Computed values

Task: estimate the HLE17 result for N<sub>4</sub>NbTiV<sub>2</sub> in P4/mmm, #123 (at the lattice parameters of ZrNbV<sub>2</sub>N<sub>4</sub>).
Answer: computed energy band gap 0.00 eV

Task: estimate the HSE06 result for RbSc<sub>5</sub>Te<sub>8</sub> in C2/m, #12.
Answer: computed energy band gap 1.11 eV